Computed values

- monoclinic hafnium dioxide, substitutional palladium on the hafnium site, net spin 2 μB at charge +2 and 1 μB at charge +1: HISS (remark: the host also self-traps holes; such barriers missed their lab check, and real ones can be far lower) classical hole trapping barrier from configuration-coordinate potential energy curves, defect charge +1 before capture 0.03 eV, Marcus hole-capture barrier, q = +1 0.03 eV
- a-InGaZnO (In:Ga:Zn = 5:1:6), O atom (bonded to 1 In, 1 Ga and 2 Zn; 2.87 Å from the defect) at interstitial H (charge -1; as H on metal; nearest metals Zn at 1.6 Å, In at 2.0 Å, Zn at 3.0 Å, Ga at 3.1 Å and Zn at 3.2 Å): r²SCAN (remark: such values missed their lab check; a learned potential made the glass; usually not the lowest form at this charge) electric quadrupole coupling constant C_Q of the O-17 nucleus 2.83 MHz, electric field gradient asymmetry parameter 0.47